Simulation summary

According to HSE06-D3(BJ)//r2SCAN+rVV10, the reaction Fe(NH3)* + NH3(g) → Fe(NH3)2* at a top Fe atom (originally bonded to 5 Cl) on FeCl2(10-14) (1.50 nm² cell) (remark: not checked against measurements) has a reaction energy for uptake of the ligand of -0.71 eV.

At the HSE06-D3(BJ)//r2SCAN+rVV10 level, the reaction CuCl2* + TMEDA(g) → CuCl2(TMEDA)* (TMEDA = tetramethylethylenediamine) at a top Cu atom (originally bonded to 3 O) on clean CuO(111) (surface unit cell of 1.39 nm²) (remark: not checked against measurements; a state may be metastable; another spin state is close in energy; r2SCAN+rVV10 distorts this crystal's cell) shows a reaction energy for uptake of the ligand of -0.63 eV.

According to HSE06-D3(BJ)//r2SCAN+rVV10, the reaction Hf* + F* + Hhfac(g) → Hf(hfac)* + HF(g) at a top Hf atom (originally bonded to 6 F) on HfF4(-111) surface (surface unit cell of 1.78 nm²) (remark: not checked against measurements) has a reaction energy for uptake of the ligand of -0.47 eV.

According to RPBE//r2SCAN+rVV10, the reaction Cu* + Cl* + HI(g) → CuI* + HCl(g) at a top Cu atom (originally bonded to 3 Cl) on CuCl(110) surface (surface unit cell of 1.60 nm²) (remark: not checked against measurements; the whole slab distorted, so it may not be the real surface) has a reaction energy for uptake of the ligand of -0.48 eV.

At the r2SCAN+rVV10 level, the reaction Pb(NH3)* + NH3(g) → Pb(NH3)2* at a top Pb atom (originally bonded to 7 F) on β-PbF2(111) slab (surface unit cell of 1.35 nm²) (remark: not checked against measurements; a state may be metastable) shows a reaction energy for uptake of the ligand of -0.35 eV.

According to rev-vdW-DF2//r2SCAN+rVV10, the reaction Zr* + F* + HCl(g) → ZrCl* + HF(g) at a top Zr atom (originally bonded to 6 F; already out on the surface, 6.4 Å from its lattice site) on fluorinated monoclinic ZrO2(-111), with 18.0 F per nm² (in a rebuilt form of the surface, 1.33 nm² cell) (remark: not checked against measurements; the surface has many rebuilt forms, and lower ones may exist; the surface is metastable, as it has a lower form) has a reaction energy for uptake of the ligand of 0.26 eV.

At the r2SCAN+rVV10 level, the reaction Al(acac)* + F* + Sn(acac)2(g) → Al(acac)2* + SnF(acac)(g) at a top Al atom (originally bonded to 3 F and 3 O) on fluorinated α-Al2O3(0001), with 10.2 F per nm² (in a rebuilt form of the surface, 1.37 nm² cell) (remark: not checked against measurements; crowded by its periodic images; the surface has many rebuilt forms, and lower ones may exist) shows a reaction energy for uptake of the ligand of -0.70 eV.

According to r2SCAN+rVV10, the reaction Sc(THF)* + THF(g) → Sc(THF)2* at a top Sc atom (originally bonded to 5 F) on ScF3(100) at its fivefold site (1.62 nm² cell) (remark: not checked against measurements; a state may be metastable; includes a rearrangement of the surface) has a reaction energy for uptake of the ligand of -0.13 eV.